DFT results

Compound, Symmetry, Case, Functional, Remark, Result
amorphous ternary oxide containing indium and gallium in a mole ratio of 1 to 2, -, "O atom (bonded to 1 In and 2 Ga at 1.85 to 2.11 Å) (the higher in coupling of 2 such), pristine structure from quench run 5", r2SCAN, such values missed their lab check; a learned potential made the glass, quadrupole coupling C_Q of ¹⁷O 5.85 MHz; field-gradient asymmetry η 0.46
"Zn_Ti in C49-TiSi2(021) (Si termination, site depth 1.0 Å)", -, "a < c < b, Zn relaxes away from the substitutional site", r2SCAN+rVV10 on rescaled rev-vdW-DF2 geometries, the same calculation in rev-vdW-DF2 missed its lab check on pure metals; the real surface would probably be partly covered by its own adatoms, "substitution energy (Zn taken from solid Zn, Ti returned to solid Ti) 2.42 eV"
the reaction HCHO* → CH2* + O* on Mo(110) precovered with 1.7 PhEt per nm², -, "1.75 nm² cell, PhEt: ethylbenzene", RPBE//rev-vdW-DF2, not checked against measurements; the search may have missed a lower arrangement of the layer, reaction energy (each species adsorbed separately) -1.57 eV
distorted cubic TaN(100) without adsorbates, -, "N atom (bonded to C and W) of intact adsorbed W(NtBu)2(NMe2)2, surface coverage 0.65 nm⁻²", RPBE ΔSCF on r2SCAN+rVV10 geometries, "not checked against measurements; the thin slab distorts; the surface is metastable, as it has a lower form; the slab is probably too thin, so it may be 0.4 eV off; at best metastable, as a reacted form is lower; a bond of the surface opens", "core-level N 1s binding-energy shift (relative to N bonded to C and W in gaseous W(NtBu)2(NMe2)2, after adding the adsorbate-free surface's work function) -1.93 eV"
4H-SiC, P63mc, "C–vacancy complex (C_Si–v_Si), first defect on the hexagonal (h) and second on the cubic (k) Si site, net magnetic moment 3 μB when the charge is -1 and 2 μB when it is -2", HSE06 + one-dimensional multiphonon theory, "the spin is unsure; from an extrapolated curve; such values missed their lab check badly, and real capture can be far faster", direct multiphonon capture cross-section at 300 K (electron capture at charge -1) 3.6e-19 cm²; direct multiphonon capture cross-section at 150 K (electron capture at charge -1) 8.8e-20 cm²; direct multiphonon capture cross-section at 450 K (electron capture at charge -1) 8.4e-19 cm²; direct multiphonon capture coefficient at 300 K (electron capture at charge -1) 7.2e-12 cm³/s; activation energy of the capture cross-section near 300 K (electron capture at charge -1) 0.05 eV
amorphous ternary oxide containing indium and gallium in a mole ratio of 2 to 1, -, "O atom (bonded to 3 In; 2.92 Å from the defect) at interstitial H (charge +1; as a hydroxyl; nearest metals Ga at 2.5 Å, In at 2.7 Å, In at 2.8 Å, Ga at 3.1 Å and In at 3.1 Å)", LAK on r2SCAN geometries, such values missed their lab check; a learned potential made the glass; includes a lasting rearrangement of the glass, quadrupole coupling C_Q of ¹⁷O 4.95 MHz
CH3CH2CH2(ads) → CH3CH2CH(ads) + H(ads) on the Rh(100) surface, -, -, harmonic transition-state theory on optB88-vdW//rev-vdW-DF2, the same calculation in rev-vdW-DF2 missed its lab check on barriers, "log10 of the forward rate constant in s⁻¹ (200 °C) 10.8; log10 of the forward rate constant in s⁻¹ (300 °C) 11.2; log10 of the forward rate constant in s⁻¹ (400 °C) 11.5; log10 of the backward rate constant in s⁻¹ (300 °C, per site at unit coverages) 8.0"
reaction Ni(acac)2(g) + 4/3 Al(CH3)3(g) → Ni(s) + 4/3 Al(acac)(CH3)2(g) + 2/3 CH3C(CH2)OH(g) + 7/6 C2H4(g) + 1/3 CO2(g), -, acac: acetylacetonate, rev-vdW-DF2, "this method missed its lab check, putting depositions too far uphill", electronic reaction energy -1.96 eV; reaction free energy with each gas at 1 bar (200 °C) -2.73 eV; reaction free energy with each gas at 1 bar (300 °C) -2.88 eV; reaction free energy with each gas at 1 bar (400 °C) -3.03 eV
amorphous ternary oxide containing indium and gallium in a mole ratio of 1 to 5, -, "H atom (neighbours Ga at 1.51 Å (which has 3 O), In at 2.17 Å (6 O); nearest O at 2.13 and 2.40 Å) at an O vacancy with one H 3.3 Å away (charge 0; as H on metal; the missing O was bonded to 3 Ga; the metals nearest to the vacant site are Ga at 1.4 Å, Ga at 1.8 Å, Ga at 2.2 Å, Ga at 3.2 Å and Ga at 3.6 Å)", LAK on r2SCAN geometries, a learned potential made the glass; this form is never the stable one in HSE06, net s spin on the atom (in its PAW sphere) 0.002 electrons
"antimony-doped cubic SrTiO3 (space group Pm-3m), 3.7% Ti-site substitution, 6.2×10²⁰ cm⁻³", -, "neutral dopants in a periodic supercell, undoped r2SCAN lattice parameters, without SOC", TASK on r2SCAN geometries, not checked against measurements; forms that distort the whole host were lower, "band velocity relative to the undoped band's (corrected for the array's band folding, at the Fermi surface) 0.99; spectral weight kept by the unfolded band (at the Fermi surface) 87 %; share of the band on Sb (at the Fermi surface) 0.0 %; share of the band on the replaced atom before doping (at the Fermi surface) 3.6 %"
argutite (GeO2), -, "diffusion of interstitial Au, path: the lowest for long-range travel along one line, charge +1", HSE06, not checked against measurements, lowest principal value of the saddle's elastic dipole less the ground state's orientation average (positive if it expands the crystal) -12.8 eV; middle principal value of the saddle's elastic dipole less the ground state's orientation average (positive if it expands the crystal) -3.0 eV; highest principal value of the saddle's elastic dipole less the ground state's orientation average (positive if it expands the crystal) 1.8 eV
monoclinic ZrO2, P21/c, "Pd substituting for Zr (Pd_Zr), charge -1, spin 1/2, about C1 symmetry, nucleus: Zr with 7 O at 2.00 to 2.32 Å, 3.94 Å from the atom with the most spin", HSE06, not checked against measurements, quadrupole coupling eQVzz/h of ⁹¹Zr -31.8 MHz; field-gradient asymmetry η 0.36